When GdSbI6 [C2] is calculated with r2SCAN+rVV10, the ΔE$_{f}$ is -1.0 eV atom⁻¹. We ran r2SCAN on BaPt$_{4}$In$_{4}$ [P4$_{2}$/nmc] and found that its σ$_{abs}$/V for a small spherical nanoparticle in water at λ = 400–700 nm is 24 μm²/μm³ and its σ$_{abs}$/V for a small spherical nanoparticle in water at λ = 700–1350 nm is 4.6 μm²/μm³. We ran r2SCAN on Ti3V [Fm-3m] and found that its interband ε$_{2}$ at 0.5 eV is 32, its interband ε$_{2}$ at 0.75 eV is 30, its interband ε$_{2}$ at 1 eV is 40, its interband ε$_{2}$ at 1.25 eV is 25, its interband ε$_{2}$ at 1.5 eV is 23 and its interband ε$_{2}$ at 2 eV is 11. When La2NiPt3Sn4 [P-4m2] is calculated with r2SCAN, the bare Drude plasma energy is 4.24 eV, the minimum principal-axis bare plasma energy ħω_p,min is 3.03 eV, the lowest volume plasmon energy E$_{p}$ is 12.85 eV, the −ε$_{1}$/ε$_{2}$ at 633 nm is 0.09, the fraction of incident sunlight absorbed by an opaque specimen is 44 % and the visible light transmittance of a 10 nm film is 34 %. When ZrCrAl [Amm2] is calculated with r2SCAN, the ΔE$_{f}$ is -0.3 eV atom⁻¹. When FeZn$_{5}$ [Cm] is calculated with r2SCAN, the average partial charge on iron by Bader partitioning is 0.08 e and the average partial charge on zinc by Bader partitioning is -0.02 e. When NaLi$_{2}$I$_{2}$Br [Cmc2$_{1}$] is calculated with r2SCAN+rVV10, the Li quadrupolar coupling constant C$_{Q}$ (absolute value) is 0.027 MHz, the maximum lithium nuclear quadrupole resonance (NQR) frequency is 0.013 MHz, the V$_{zz}$ at the I nucleus is -3.04 ×10²¹ V/m², the I-site field-gradient asymmetry parameter is 0.06, the I quadrupolar coupling constant C$_{Q}$ (absolute value) is 50.6 MHz and the maximum iodine nuclear quadrupole resonance (NQR) frequency is 15.2 MHz. We ran r2SCAN on Ni$_{7}$Pd$_{3}$ [C2/m] and found that its ΔE$_{f}$ is 0.0 eV atom⁻¹. When Li$_{3}$CmI$_{6}$ [C2] is calculated with r2SCAN+rVV10, the hole effective density of states (Nv) at 300 K is 4.3e+19 cm^-3, the energy separation to the next valence band of the same spin is 0.00 eV and the ΔE to VB top of opposite spin is 0.22 eV. When Ni2CrO2(BO3) [Pbam] is calculated with r2SCAN+U, the V$_{zz}$ at the Cr nucleus is 3.50 ×10²¹ V/m², the Cr-site field-gradient asymmetry parameter is 0.65, the Cr quadrupolar coupling constant C$_{Q}$ (absolute value) is 12.7 MHz, the maximum chromium nuclear quadrupole resonance (NQR) frequency is 6.77 MHz, the V$_{zz}$ at the B nucleus is 2.68 ×10²¹ V/m² and the B-site field-gradient asymmetry parameter is 0.08. We ran r2SCAN+rVV10 on La$_{5}$AuS$_{4}$ [C2/m] and found that its optical dielectric constant (real part, 633 nm) is -3.5 and its ε$_{2}$ at 633 nm is 3.9. When NaS$_{3}$ (disodium hexasulfide) [P2$_{1}$/c] is calculated with r2SCAN shifted to the HSE06 gap, the theoretical absorption edge offset above E$_{g}$ is 0.05 eV, the photon energy hν at the 10 per micron onset of direct absorption is 1.80 eV and the ideal solar cell efficiency for a 0.5 μm thick absorber with direct absorption only is 31.4 %.